First-principles data

Formula	System	Functional	Remark	Result
gaseous IrI3	-	PBE0-D3(BJ)	a ground state's spin is unsure	Ir-I distance (centre to ligand) 2.481 Å; intrinsic atomic orbital charge on the central Ir 0.36 e; Bader charge on the central Ir 0.25 e
gaseous IrI(CO)2	name: dicarbonyliodoiridium	ωB97X-D3(BJ)	-	Ir-I distance 2.518 Å; Ir-C distance (center to ligand) 1.834 Å; C-Ir-C angle 85 degrees; smallest C-Ir-I angle 134 degrees; largest C-Ir-I angle 141 degrees
gas-phase reaction of Ir(acac)(CO)2 with SiH2I2 to give IrI(CO)2 and SiH2IOC(CH3)(CHC(CH3)(O)) by ligand exchange	acac: acetylacetonate	ωB97X-D3(BJ)	-	Ir-I distance (new bond in the first product) 2.52 Å; Ir-I Mayer bond order (new bond in the first product) 1.04; Hirshfeld charge on the Ir in the first product 0.05 e; Si-O distance (new bond in the second product) 1.72 Å; Si-O Mayer bond order (new bond in the second product) 1.44; Hirshfeld charge on the Si in the second product 0.33 e
gas-phase ligand exchange Ir(acac)(CO)2 + AlI3 → IrI(CO)2 + Al(acac)I2	acac: acetylacetonate	ωB97X-D3(BJ)	-	Ir-I distance (new bond in the first product) 2.52 Å; Ir-I Mayer bond order (new bond in the first product) 1.04; Hirshfeld charge on the Ir in the first product 0.05 e; Al-O distance (new bond in the second product) 1.80 Å; Al-O Mayer bond order (new bond in the second product) 1.59; Hirshfeld charge on the Al in the second product 0.38 e